Simulation summary

When hexagonal Zr4Al3C6 (zirconium aluminum carbide) (P63/mmc) is calculated with DFT (PBEsol), the N(E) within ~0.4 eV of EF is 0.097 states/eV per atom.

We ran PBE+D3(BJ) on Sn4SSe7 (Pm) (on the lattice of Mo4SSe7) and found that its N(E) within ~0.4 eV of EF is 0.483 states/eV per atom.

When simple cubic Ge is calculated with r2SCAN meta-GGA, the N(E) within ~0.4 eV of EF is 0.444 states/eV per atom.

When orthorhombic intermetallic FeBi (Cmcm) is calculated with DFT (PBEsol) (remark: not the ground state), the N(E) within ~0.4 eV of EF is 1.235 states/eV per atom and the maximum local spin moment is 2.334 Bohr magnetons.

When monoclinic TaNbV2N4 (tantalum niobium vanadium nitride) (Pm) is calculated with DFT-LDA, the N(E) within ~0.4 eV of EF is 0.178 states/eV per atom.

We ran PBE+D3(BJ) on HfNbSn2Te8 (Cm) and found that its N(E) within ~0.4 eV of EF is 0.493 states/eV per atom.

We ran DFT-LDA on monoclinic CoSb2 (P21/c) (+1.2% uniaxial strain along [100]) and found that its N(E) within ~0.4 eV of EF is 0.278 states/eV per atom.

When Ba2LaAg3O6 (P4/mmm) (+4.5% biaxial strain in the (110) plane) is calculated with DFT (PBEsol) (remark: doubtful), the N(E) within ~0.4 eV of EF is 0.151 states/eV per atom.

When cubic Al2AsN (F-43m) is calculated with DFT (PBE), the N(E) within ~0.4 eV of EF is 0.149 states/eV per atom.

We ran DFT (PBEsol) on hexagonal MgCo6P4 (magnesium cobalt phosphide) (P-6m2) (+2% axial strain in the [0001] direction) and found that its N(E) within ~0.4 eV of EF is 0.574 states/eV per atom, its strain energy per atom is 3.093 meV per atom and its uniaxial stress (tension positive) is 4.406 GPa.

When orthorhombic Hf2TiNbN4 (hafnium titanium niobium nitride) (Pmn21) (under biaxial strain of +1% in the (001) plane) is calculated with rSCAN, the N(E) within ~0.4 eV of EF is 0.351 states/eV per atom, the strain energy per atom is 3.924 meV per atom and the ⟨σ∥⟩ (tension positive) is 6.238 GPa.

We ran r2SCAN meta-GGA on hexagonal MnMoC2 (manganese molybdenum carbide) (P63/mmc) (under 3 GPa pressure) and found that its N(E) within ~0.4 eV of EF is 0.470 states/eV per atom.

When cubic intermetallic Ti6Ni7Ga16 (Fm-3m) is calculated with DFT (PBE), the N(E) within ~0.4 eV of EF is 0.431 states/eV per atom.

We ran DFT-LDA on trigonal In2PI (P3m1) (under 1.5 GPa pressure) and found that its N(E) within ~0.4 eV of EF is 0.226 states/eV per atom.

We ran DFT (PBEsol) on orthorhombic TiMo2Co2Si3 (titanium molybdenum cobalt silicide) (Cmcm) (under 4 GPa pressure) and found that its N(E) within ~0.4 eV of EF is 0.476 states/eV per atom.

We ran DFT (PBE) on trigonal NbW3S6Se2 (P3m1) and found that its N(E) within ~0.4 eV of EF is 0.198 states/eV per atom.

When orthorhombic intermetallic IrCu3Al8 (C222) (under biaxial strain of +1% in the (001) plane) is calculated with DFT (PBE), the N(E) within ~0.4 eV of EF is 0.396 states/eV per atom and the ⟨σ∥⟩ (tension positive) is 1.725 GPa.

We ran DFT (PBEsol) on orthorhombic intermetallic Fe3Pt4Ni5 (Pmmm) (+1.2% axial strain in the [001] direction) and found that its N(E) within ~0.4 eV of EF is 0.958 states/eV per atom, its spin polarisation in the vicinity of the Fermi level is -48.75 %, its maximum local spin moment is 2.999 Bohr magnetons, its strain energy per atom is 1.051 meV per atom and its uniaxial stress (tension positive) is 2.385 GPa.

We ran r2SCAN meta-GGA on trigonal CsW3Cl9 (cesium tungsten chloride) (P-3) (under biaxial strain of -1.6% in the (0001) plane) (remark: doubtful: the average over energy may be far from the value at the Fermi level itself, and can even change the other way) and found that its N(E) within ~0.4 eV of EF is 0.318 states/eV per atom.

When monoclinic Sn4S3Se2Te3 (Pm) (ε = -3.6% along [010], all other strain components zero) is calculated with optB86b-vdW, the N(E) within ~0.4 eV of EF is 0.327 states/eV per atom.

We ran DFT (PBEsol) on rhombohedral intermetallic W3Nb3Co7 (R3m) (at the lattice parameters of W3Mo3Co7) and found that its N(E) within ~0.4 eV of EF is 1.138 states/eV per atom.

We ran DFT (PBEsol) on hexagonal Ta3V7Si6 (tantalum vanadium silicide) (P-62m) and found that its N(E) within ~0.4 eV of EF is 0.761 states/eV per atom.

When hexagonal CoS (cobalt sulfide) (P63/mmc) is calculated with DFT (PBE), the N(E) within ~0.4 eV of EF is 0.969 states/eV per atom.

We ran r2SCAN meta-GGA on hexagonal NbVN2 (niobium vanadium nitride) (P-6) (under biaxial strain of -3% in the (0001) plane) and found that its N(E) within ~0.4 eV of EF is 0.114 states/eV per atom, its strain energy per atom is 46.06 meV per atom and its ⟨σ∥⟩ (tension positive) is -26.43 GPa.